{"formula": "ZrSiP2", "sg": "P1", "xc": "BEEF-vdW", "density of states N(E) averaged over approximately EF ± 0.4 eV [states/eV per atom]": 0.097}
{"formula": "NbCrNi14", "sg": "P4/mmm", "case": "Ag substituting for Ni (site 1 of 5), 1 in 28", "xc": "DFT (PBEsol)", "density of states N(E) averaged over approximately EF ± 0.4 eV [states/eV per atom]": 1.394, "spin polarization near the Fermi level [%]": -13.20, "net spin magnetisation per cell [μ_B]": 6.421, "largest atomic spin magnetic moment [μ_B]": 0.796}
{"formula": "Nb4MoS10", "sg": "R3m", "xc": "rev-vdW-DF2", "density of states N(E) averaged over approximately EF ± 0.4 eV [states/eV per atom]": 0.587}
{"formula": "WMoPt2", "sg": "Pm", "xc": "r2SCAN meta-GGA", "density of states N(E) averaged over approximately EF ± 0.4 eV [states/eV per atom]": 0.736}
{"formula": "NbVC", "sg": "Pnma", "xc": "DFT (PBEsol)", "density of states N(E) averaged over approximately EF ± 0.4 eV [states/eV per atom]": 0.601}
{"formula": "Ni5AuSn2", "sg": "Ama2", "case": "neutral Au vacancy, 48-atom cell", "xc": "r2SCAN meta-GGA", "density of states N(E) averaged over approximately EF ± 0.4 eV [states/eV per atom]": 0.695}
{"formula": "In3Te4", "sg": "R-3m", "case": "Ge atom occupying an In lattice site (Ge_In) (site 1 of 2), 1 in every 12 substituted", "xc": "HSE06+D3(BJ)", "density of states N(E) averaged over approximately EF ± 0.4 eV [states/eV per atom]": 0.188}
{"formula": "HfPdNiAl", "sg": "P63mc", "case": "Au atom occupying a Ni lattice site (Au_Ni), 1 in every 8 substituted", "xc": "MS-B86bl", "density of states N(E) averaged over approximately EF ± 0.4 eV [states/eV per atom]": 0.503}
{"formula": "post-perovskite calcium ruthenium trioxide", "case": "Pt atom occupying a Ru lattice site (Pt_Ru), 1 in every 6 substituted", "xc": "HSE06 hybrid DFT", "density of states N(E) averaged over approximately EF ± 0.4 eV [states/eV per atom]": 0.199}
{"formula": "Ta3W2Mo", "sg": "Cmmm", "xc": "rev-vdW-DF2", "density of states N(E) averaged over approximately EF ± 0.4 eV [states/eV per atom]": 0.762}
{"formula": "Ti13Ni2", "sg": "P-1", "xc": "MS-B86bl", "density of states N(E) averaged over approximately EF ± 0.4 eV [states/eV per atom]": 1.220}
{"formula": "YOs2Si2", "sg": "I4/mmm", "xc": "HSEsol", "density of states N(E) averaged over approximately EF ± 0.4 eV [states/eV per atom]": 0.428}
{"formula": "Zr6In2N", "sg": "Fm-3m", "case": "P atom occupying a N lattice site (P_N), 1 in every 4 substituted", "xc": "HSE12s", "density of states N(E) averaged over approximately EF ± 0.4 eV [states/eV per atom]": 0.762}
{"formula": "MgV2O4", "sg": "P3m1", "case": "Sn atom occupying a vanadium lattice site (Sn_V) (site 6 of 6), 1 in every 12 substituted", "xc": "DFT (PBEsol)", "density of states N(E) averaged over approximately EF ± 0.4 eV [states/eV per atom]": 0.563, "spin polarization near the Fermi level [%]": 68.33, "net spin magnetisation per cell [μ_B]": 20.05, "largest atomic spin magnetic moment [μ_B]": 1.490}
{"formula": "Hf2InN", "sg": "R3m", "case": "neutral antisite Hf on the In sublattice (Hf_In), supercell size: 28 atoms", "xc": "r2SCAN meta-GGA", "density of states N(E) averaged over approximately EF ± 0.4 eV [states/eV per atom]": 0.402}
{"formula": "La4Pt3Au", "sg": "Pmm2", "case": "neutral La interstitial (La_i), supercell size: 32 atoms", "xc": "DFT (PBEsol)", "density of states N(E) averaged over approximately EF ± 0.4 eV [states/eV per atom]": 0.755}
{"formula": "Ti8In2N4SeS", "sg": "Imm2", "xc": "r2SCAN meta-GGA", "density of states N(E) averaged over approximately EF ± 0.4 eV [states/eV per atom]": 0.507, "mixing energy relative to Ti4InN2S and Ti4InN2Se in the P-6m2 structure [meV atom⁻¹]": 5.712}
{"formula": "Co7Cu3", "sg": "P3m1", "xc": "HSE06 hybrid DFT", "remark": "doubtful: the cell isn't fully relaxed", "density of states N(E) averaged over approximately EF ± 0.4 eV [states/eV per atom]": 0.301, "spin polarization near the Fermi level [%]": -23.28, "largest atomic spin magnetic moment [μ_B]": 2.155}
{"formula": "Ba2MoO4", "sg": "I4/mmm", "case": "neutral interstitial B (B_i), supercell size: 35 atoms", "xc": "TM", "density of states N(E) averaged over approximately EF ± 0.4 eV [states/eV per atom]": 0.375}
{"formula": "Sn5Ge7", "sg": "Cm", "case": "Si atom occupying a Ge lattice site (Si_Ge) (site 2 of 7), 7.14% Si substitution", "xc": "r2SCAN+D3(BJ)-ATM", "density of states N(E) averaged over approximately EF ± 0.4 eV [states/eV per atom]": 0.065}
{"formula": "MgAg12Sn3", "sg": "P4/mmm", "case": "neutral Mg-on-Ag antisite (site 2 of 5), 32-atom cell", "xc": "revTPSS", "density of states N(E) averaged over approximately EF ± 0.4 eV [states/eV per atom]": 0.299}
{"formula": "TiAl2", "sg": "I4/mmm", "case": "neutral Ti vacancy, 27-atom cell", "xc": "DFT-LDA", "density of states N(E) averaged over approximately EF ± 0.4 eV [states/eV per atom]": 0.694}
{"formula": "Ba2Mg17", "sg": "R-3m", "case": "K atom occupying a Ba lattice site (K_Ba), 1 in every 4 substituted", "xc": "AM05", "density of states N(E) averaged over approximately EF ± 0.4 eV [states/eV per atom]": 0.508}
{"formula": "La2Ir3PdAl4", "sg": "P-4m2", "xc": "DFT (PBEsol)", "density of states N(E) averaged over approximately EF ± 0.4 eV [states/eV per atom]": 0.640}
{"formula": "Y2HfIrSi2", "sg": "P-4m2", "xc": "DFT (PBEsol)", "density of states N(E) averaged over approximately EF ± 0.4 eV [states/eV per atom]": 0.751}
{"formula": "YRu4P2", "sg": "P42/mnm", "case": "Cu atom occupying a Ru lattice site (Cu_Ru), 1 in every 16 substituted", "xc": "r2SCAN+rVV10", "density of states N(E) averaged over approximately EF ± 0.4 eV [states/eV per atom]": 0.707}
{"formula": "PdAu2Ag5", "sg": "Pbam", "case": "Ni substituting for Ag (site 1 of 3), 5% Ni", "xc": "DFT-LDA", "density of states N(E) averaged over approximately EF ± 0.4 eV [states/eV per atom]": 0.351}
{"formula": "Sc6Au5Ga", "sg": "C2/m", "xc": "HSE12", "density of states N(E) averaged over approximately EF ± 0.4 eV [states/eV per atom]": 0.436}
{"formula": "Zr3IrN", "sg": "Cmcm", "case": "neutral antisite Zr on the Ir sublattice (Zr_Ir), supercell size: 30 atoms", "xc": "HSEsol", "density of states N(E) averaged over approximately EF ± 0.4 eV [states/eV per atom]": 0.443}
{"formula": "hafnium diantimonide", "sg": "I4/mcm", "xc": "r2SCAN meta-GGA", "density of states N(E) averaged over approximately EF ± 0.4 eV [states/eV per atom]": 0.282}
{"formula": "tungsten diphosphide", "sg": "C2/m", "case": "Sc atom occupying a W lattice site (Sc_W), 16.7% Sc substitution", "xc": "MN15-L", "remark": "doubtful: the average over energy may be far from the value at the Fermi level itself, and can even change the other way", "density of states N(E) averaged over approximately EF ± 0.4 eV [states/eV per atom]": 0.278}
{"formula": "Ru2FeAl", "sg": "R-3m", "case": "Au atom occupying a Ru lattice site (Au_Ru), 1 in every 16 substituted", "xc": "DFT-LDA", "density of states N(E) averaged over approximately EF ± 0.4 eV [states/eV per atom]": 0.947, "spin polarization near the Fermi level [%]": 1.90, "net spin magnetisation per cell [μ_B]": 0.648, "largest atomic spin magnetic moment [μ_B]": 2.628}